DFT results

With DFT (r2SCAN), we obtain for cubic NbC in Fm-3m (under uniaxial tension along [100], all other stress components relaxed) a volume strain εV in tension at ε = 1% of 0.7 %, a volume strain εV in tension at ε = 2.5% of 1.7 % and a volume strain εV in tension at ε = 5% of 3.5 %.
With DFT (r2SCAN), we obtain for an ordered substitutional alloy with Ir occupying 1/16 of the Ru sites in Ru in P63/mmc (charge-neutral Ru15Ir cell with P-6m2 symmetry, under [0001] uniaxial tensile stress, remaining stresses zero) a volume strain εV in tension at ε = 1% of 0.5 %, a volume strain εV in tension at ε = 2.5% of 1.4 %, a volume strain εV in tension at ε = 5% of 3.0 %, a volume strain εV in tension at ε = 7.5% of 4.7 %, a volume strain εV in tension at ε = 8.8% of 5.5 % and a volume strain εV in tension at ε = 10% of 6.3 %.
With DFT (r2SCAN), we obtain for an ordered substitutional alloy with Se occupying 1/16 of the Ge sites in Ge in Fd-3m (cell formula Ge15Se, SG F-43m, charge 0, shear plane (111), shear direction [11-2], other σij = 0) (remark: past the peak, where the crystal may have given way) a volumetric strain at a shear strain of 36.8% of -5.5 %.
Calculations on an ordered substitutional alloy with Mn occupying 1/16 of the W sites in W in Im-3m (charge-neutral W15Mn cell with Pm-3m symmetry, uniaxial tensile loading along [100], all other stress components relaxed to zero) with DFT (r2SCAN) yield a volume strain εV in tension at ε = 15% of 4.9 %, a volume strain εV in tension at ε = 17.5% of 5.1 % and a volume strain εV in tension at ε = 20% of 4.9 %.
Calculations on cubic NbN in Fm-3m (under negative hydrostatic pressure) with DFT (r2SCAN) (remark: in r2SCAN the structure is unstable, or nearly so, even before it's strained) yield a relative volume change at 12% mean linear strain of 40.5 %, a relative volume change at 14% mean linear strain of 48.2 %, a relative volume change at 16% mean linear strain of 56.1 %, a relative volume change at 18% mean linear strain of 64.3 % and a relative volume change at 20% mean linear strain of 72.8 %.
With DFT (r2SCAN), we obtain for hexagonal CdS in P63mc (B4 structure, tensile axis ∥ [0001], uniaxial stress state) a volume strain εV in tension at ε = 1% of 0.3 %, a volume strain εV in tension at ε = 2.5% of 0.9 %, a volume strain εV in tension at ε = 5% of 1.8 %, a volume strain εV in tension at ε = 7.5% of 2.7 %, a volume strain εV in tension at ε = 10% of 3.8 % and a volume strain εV in tension at ε = 12.5% of 5.1 %.
With DFT (r2SCAN), we obtain for cubic CuBe in Pm-3m (pure shear stress on the (112) plane in the [-1-11] direction) a volumetric strain at a shear strain of 1.4% of 0.0 %, a volumetric strain at a shear strain of 3.5% of 0.0 %, a volumetric strain at a shear strain of 7% of 0.2 %, a volumetric strain at a shear strain of 10.5% of 0.3 %, a volumetric strain at a shear strain of 12.2% of 0.4 % and a volumetric strain at a shear strain of 14% of 0.5 %.
Calculations on hexagonal Ti2AlN in P63/mmc (MAX-phase structure under uniaxial tensile stress along [2-1-10], lateral and shear stresses relaxed to zero) with DFT (r2SCAN) (remark: past the first instability in r2SCAN) yield a volume strain εV in tension at ε = 20% of 11.2 %, a volume strain εV in tension at ε = 22.5% of 12.5 %, a volume strain εV in tension at ε = 25% of 13.1 % and a volume strain εV in tension at ε = 26.2% of 13.2 %.
With DFT (r2SCAN), we obtain for tetragonal Sn in I41/amd (β-Sn-type lattice, uniaxial tension in the [110] direction, transverse and shear stresses relaxed) a volume strain εV in tension at ε = 1% of 0.5 %, a volume strain εV in tension at ε = 2.5% of 1.1 %, a volume strain εV in tension at ε = 5% of 2.3 %, a volume strain εV in tension at ε = 7.5% of 3.4 %, a volume strain εV in tension at ε = 10% of 4.2 % and a volume strain εV in tension at ε = 12.5% of 4.8 %.
With DFT (r2SCAN), we obtain for HfB2 in P6/mmm (AlB2-type structure, in shear on (0001) along [1-100], other stresses relaxed) a volumetric strain at a shear strain of 21% of 4.9 %.
Calculations on an ordered substitutional alloy with Au occupying 1/16 of the Cu sites in Cu in Fm-3m (charge-neutral Cu15Au supercell (Im-3m) under uniaxial tensile stress along [110]) with DFT (r2SCAN) yield a volume strain εV in tension at ε = 1% of 0.3 %, a volume strain εV in tension at ε = 2.5% of 0.7 %, a volume strain εV in tension at ε = 5% of 1.2 %, a volume strain εV in tension at ε = 6.2% of 1.3 %, a volume strain εV in tension at ε = 7.5% of 1.4 % and a volume strain εV in tension at ε = 8.8% of 1.5 %.
With DFT (r2SCAN), we obtain for cubic HfN in Fm-3m (under uniaxial tension along [111], all other stress components relaxed) (remark: past the first instability in r2SCAN) a volume strain εV in tension at ε = 20% of 10.9 %, a volume strain εV in tension at ε = 22.5% of 12.8 %, a volume strain εV in tension at ε = 25% of 14.9 %, a volume strain εV in tension at ε = 27.5% of 17.0 %, a volume strain εV in tension at ε = 30% of 19.2 % and a volume strain εV in tension at ε = 32.5% of 21.6 %.